Calculations on the band of the bend of CH bonded to two C and Hf (the 2nd highest in wavenumber of 6 such; one mode per cell) at the reacting site after the step O-H* + O-Hf(C5H5)(NMe2)2* → (O)2Hf(C5H5)(NMe2)* + HNMe2 (earlier: HfCp(NMe2)3 binds at O-H and loses NMe2 as HNMe2) on amorphous SiO2 with 4.1 OH per nm² (1.5 nm² cell) with DFT-PBEsol (remark: such values missed their lab check in r2SCAN+rVV10; one small patch, and a learned potential made the glass; the product may have lower forms) yield a ν̃_harm of 1231 cm⁻¹. With LAK on r2SCAN geometries, we obtain for an O atom (bonded to 3 In and 1 Zn; 3.83 Å from the defect) at an O vacancy (charge +2; the missing O was bonded to 2 In and 1 Zn; nearest metals Zn at 2.0 Å, In at 2.4 Å, In at 2.5 Å, In at 3.4 Å and In at 3.5 Å) in non-crystalline In–Ga–Zn oxide with [In]:[Ga]:[Zn] = 5:1:3 (remark: such values missed their lab check; a learned potential made the glass) a ¹⁷O quadrupolar coupling constant C_Q of -1.54 MHz. With r2SCAN+rVV10, we obtain for single W atom on suspended h-BN monolayer containing one Stone-Wales (5-7-7-5) defect (relaxed adsorption geometry, approach from above) (remark: this method missed its lab check; the atom heals the defect) an out-of-plane position relative to the sheet centre plane of 1.70 angstrom. Calculations on TiO2 in its rutile form ((100)-oriented film, in-plane lattice fixed to that of WO2, space group C2, axes as in undistorted rutile, single-domain state at 0 K, strain held fixed) with r2SCAN+rVV10 with PBEsol's Born charges and ε∞ (remark: this method missed its lab check; one mode may be slightly unstable; undoped rutile TiO2 comes out much too soft) yield an avg. static dielectric constant κ of 98.4, a static out-of-plane permittivity of 66.5, a static εr (E ∥ a) of 66.5, a b-axis static k value of 102 and a static dielectric constant along c of 126. Calculations on one Bi atom on free-standing monolayer 1H-MoSe2 with two neighbouring empty Se columns (where it lands) with r2SCAN+rVV10 yield a q_Bader(Bi) of 0.18 e, a site-projected moment of Bi (Hirshfeld scheme) of 0.02 μB, a total spin moment M_tot of 1 μB and a nearest-neighbor Bi–Mo distance of 2.81 angstrom. With rev-vdW-DF2, we obtain for the reaction Rh(CH2CHCH2)(CO)* → Rh(CH2CHCH2)* + CO* on Al/Rh-terminated RhAl(110) a Rh–C distance in the transition state, breaking bond of 2.52 angstrom, a transition-state imaginary-mode wavenumber with immobile slab atoms, sign dropped of 117 cm⁻¹, a Q_ads^TS (Bader, net) of -1.27 e and a ZPE correction to the forward barrier of -0.05 eV. With DFT (r2SCAN), we obtain for a Zn atom (neighbours O at 1.93, 1.98, 2.17 and 2.37 Å; H at 1.70 Å; nearest metal Zn at 2.61 Å; 1.7 Å from the defect) at an O vacancy holding one H (charge +1; as H on metal; the missing O was bonded to 1 In, 1 Ga and 2 Zn; nearest metals Zn at 1.9 Å, Zn at 2.0 Å, Ga at 2.9 Å, Ga at 3.0 Å and In at 3.7 Å) in non-crystalline In–Ga–Zn oxide with [In]:[Ga]:[Zn] = 4:2:3 (remark: not checked against measurements; a learned potential made the glass; includes a lasting rearrangement of the glass; without the cell's charged background, about 0.2 eV higher per unit of positive charge; with the core hole its sign may differ) a Zn 1s XPS binding energy shift (initial-state approximation) referenced to the mean of all Zn sites in the defect-free film of 0.61 eV and an initial-state ΔBE(Zn 1s) vs. the same atom without the defect of 0.33 eV. Calculations on the aqueous cleavage of the Ti-N bond of Ti(OOH)(OH)2-NHTi(OH)3 (a cluster model of titanium nitride in peroxide) by HCl (with 3 extra waters treated explicitly, 1 mol L⁻¹ preassembled etchant, metal first coordinates the incoming group) with ωB97M-V/C-PCM//B3LYP-D4 (remark: this method missed its lab check; includes the metal's uptake of water; the metal may hold too few waters; forms with a further bridge, which can be much lower, were left out) yield a Gibbs energy change ΔG for forming the prereaction complex from the separated reactants at 25 °C of -19.9 kJ/mol, a Gibbs free energy of the first transition state (Ti-Cl bond formation) relative to the separated reactants at 25 °C of 9.8 kJ/mol, a G(intermediate) − G(separated reactants) at 25 °C (bond intact, new non-aqua ligand on the metal) of -42.7 kJ/mol, a Gibbs free energy of TS2 (Ti–N bond cleavage) relative to the separated reactants at 25 °C of 0.6 kJ/mol and a G(product complex) − G(separated reactants) at 25 °C of -63.3 kJ/mol. Calculations on atomic C adsorbed on Al-terminated θ-CuAl2(001) precovered with 10.9 O per nm² (1.46 nm² cell) with RPBE//rev-vdW-DF2 (remark: the same calculation in rev-vdW-DF2 missed its lab check on clean surfaces; the surface itself rearranges; the layer rearranges into a higher form than its reference, and a lower one may exist; the layer has a lower arrangement that the search missed; may include a further rebuilding of the surface) yield a formation energy relative to CH4(g) and H2(g) of 2.16 eV and an adsorption energy relative to that on the clean surface (positive = destabilized) of 0.07 eV. With PBE0-D3(BJ)//ωB97X-D3(BJ), we obtain for the gas-phase dissociative electron attachment e⁻ + BiMe2 → BiMe + CH3⁻ (remark: not checked against measurements) a thermodynamic threshold energy at 0 K of 1.85 eV. Calculations on the gas-phase ion-pair formation e⁻ + TaF3(NH2) → TaF3⁺ + NH2⁻ + e⁻ with PBE0-D3(BJ)//ωB97X-D3(BJ) (remark: not checked against measurements) yield a thermodynamic threshold energy at 0 K of 11.35 eV. With LAK ΔSCF on r2SCAN geometries, we obtain for a Zn atom (neighbours O at 1.96, 2.03 and 2.08 Å; H at 1.68 Å; nearest metal Zn at 2.81 Å; 1.68 Å from the defect) at an O vacancy holding two H (charge +2; as one H on metal and a hydroxyl; the missing O was bonded to 4 Zn; nearest metals Zn at 2.1 Å, Zn at 2.2 Å, Zn at 2.3 Å, Zn at 2.8 Å and Zn at 3.7 Å) in amorphous Ga-Zn-O with Ga:Zn = 1:5 (remark: not checked against measurements; a learned potential made the glass; without the cell's charged background, about 0.2 eV higher per unit of positive charge) a Zn 2p BE shift vs. mean Zn BE of the defect-free film of 0.66 eV. With r2SCAN-D4//ωB97X-D3(BJ), we obtain for the reaction SiF3(SH)(g) + e⁻ → SiF3⁻(g) + SH(g) (remark: not checked against measurements) a thermodynamic threshold energy at 0 K of 1.81 eV. With r2SCAN+rVV10, we obtain for Ce-substituted Pca2₁ Hf0.5Zr0.5O2, 12.5% of cation sites (0 GPa, Hf14Zr14Ce4O64 quasirandom supercell, single configuration) a one third of the trace of the static dielectric tensor at fixed strain of 25.5, an ε11^S (static, a = long axis) of 22.0, a strain-clamped static dielectric constant εbb of 26.8 and a static dielectric constant along the polar c axis at fixed strain of 27.7. Calculations on an antiparallel bilayer of PtSe2 sliding from AbC AcB to AbC BaC stacking (at +2% biaxial strain, sites lettered from the bottom, anions in capitals) with rev-vdW-DF2 (remark: not checked against measurements; sensitive to the choice of valence shells) yield an EDW (shear wall, FK model) of 0.968 eV/nm, a FK-model line energy of a tensile stacking boundary of 1.555 eV/nm and a tensile DW width (FK model) of 4.35 nm. With HSE06 on r2SCAN geometries, we obtain for an O atom (bonded to 1 In and 3 Zn; to 1 In and 2 Zn without the defect; 3.37 Å from the defect) at interstitial H (charge +1; as a hydroxyl; nearest metals Zn at 2.4 Å, Zn at 2.6 Å, Zn at 2.6 Å, In at 2.7 Å and Zn at 2.8 Å) in amorphous In-Zn oxide (In:Zn = 1:2) (remark: such values missed their lab check; a learned potential made the glass) a ¹⁷O quadrupolar coupling constant C_Q of -2.27 MHz. With r2SCAN + a Boltzmann size-effect model, we obtain for cubic MgIn3 (Pm-3m) (single-crystalline, specularity parameter p = 0, average over crystal orientations) (remark: not checked against measurements; its bulk resistivity comes from a calculation that missed its lab check) a square-wire resistivity at 295 K and 5 nm linewidth of 27.0 uOhm cm, a square-wire resistivity at 295 K and 10 nm linewidth of 17.4 uOhm cm, a square-wire resistivity at 295 K and 20 nm linewidth of 12.6 uOhm cm and a square-wire resistivity at 295 K and 50 nm linewidth of 9.71 uOhm cm. Calculations on V_O near the SiO2/GaN interface on the polar faces of GaN (0.7 Å into the amorphous SiO2 from interface 1, the Ga face, (0001), of GaN against SiO2, total charge 0, reaction: the O vacancy + H2 → 2 H on its cations) with r2SCAN + transition-state theory with a kT/h prefactor (remark: one path at one site in one model; not checked against measurements) yield a common logarithm of the forward rate coefficient in s⁻¹, with zero-point correction, at 125 °C of 8.8, a common logarithm of the forward rate coefficient in s⁻¹, with zero-point correction, at 400 °C of 10.7, a log10(k_rev/s⁻¹) with zero-point energy correction at 125 °C of -7.7 and a log10(k_rev/s⁻¹) with zero-point energy correction at 400 °C of 0.9. With r2SCAN-D4//ωB97X-D3(BJ), we obtain for the gas-phase dissociative electron attachment e⁻ + SnCl3(NEt2) → SnCl2(NEt2)⁻ + Cl (remark: not checked against measurements) a thermodynamic threshold energy at 0 K of 0.30 eV. Calculations on MoHCp2 adsorbed on Mo/N-terminated β-Mo2N(001) with r2SCAN+rVV10//rev-vdW-DF2 (remark: the same calculation in rev-vdW-DF2 missed its lab check) yield a formation energy E_f with respect to solid molybdenum and gaseous CH4 and H2 of 9.70 eV. Calculations on the gas-phase dissociative ionization e⁻ + Rh(EtCp)2 → Rh(EtCp) + EtCp⁺ + 2 e⁻ with B2GP-PLYP-D3(BJ)//ωB97X-D3(BJ) (remark: not checked against measurements; a ground state's spin is unsure) yield a thermodynamic threshold energy at 0 K of 12.06 eV. Calculations on the reaction PH3(g) → PH2* + H* (dissociative adsorption; PH2 goes to the Si atom and H to the Ge atom) at the two atoms of one dimer (bare Si and bare Ge) on otherwise H-terminated Si(001)-(2×1) (surface cell area 2.36 nm²) with r2SCAN+rVV10 yield a zero-point vibrational contribution to the activation energy out of the adsorbed precursor state of -0.10 eV, a difference in zero-point energy between the transition state and the separated reactants of 0.00 eV, a zero-point vibrational energy (ZPVE) correction to the adsorption energy of the reactant before it reacts of 0.10 eV and a ΔE_ZPE of the product state, referenced to the separated reactants of 0.05 eV. With r2SCAN+rVV10, we obtain for the etch step (*N)2HfF2 + H2O(g) → (*N)HfF2(OH) + *NH (H2O breaking the Hf-N back bond; once the site has reacted with 1 HF; Hf in place of the reacting Si atom; the site also has a dative bond to *NH; the site also has a dative bond to *NH2) on β-Si3N4(0001) with 6.0 NH2 and 6.0 NH per nm² (1.50 nm² cell) a barrier ZPE correction (referenced to the adsorbed initial state) of -0.09 eV, a zero-point correction to the barrier measured from the separated reactants of 0.00 eV, a zero-point vibrational energy (ZPVE) correction to the pre-reaction adsorption energy of 0.09 eV and a vibrational zero-point correction to the product energy with respect to the infinitely separated reactants of 0.10 eV. Calculations on an S atom (in C2H5S; bonded to C, and to 3 Mo of the surface) of reacted EtSH (split into C2H5S (on Mo) and H (on Mo)) on O-covered Mo(110) (0.50 ML, threefold sites, 2×1) (0.89 nm⁻² coverage) with RPBE ΔSCF on r2SCAN+rVV10 geometries (remark: not checked against measurements; other products may be lower) yield a core-level S 2p3/2 binding-energy shift (relative to S bonded to H and C in gaseous EtSH, after adding the adsorbate-free surface's work function) of -1.95 eV.